Simulation summary

compound	symmetry	system	functional	result
Cd2Zn5Se7 (cadmium zinc selenide)	R3m, No. 160	-	MACE-MPA-0 (machine-learned potential)	G_VRH 20.28 GPa; aggregate Young's modulus Y (VRH) 53.66 GPa; single-crystal elastic constant C11 82.56 GPa; single-crystal elastic constant C12 35.37 GPa; single-crystal elastic constant C13 30.52 GPa; single-crystal elastic constant C33 96.81 GPa
Hf2TiO5 (hafnium titanium oxide)	Cmc21, No. 36	at 4 GPa	HSE06	cell volume per atom 13.4 Å^3/atom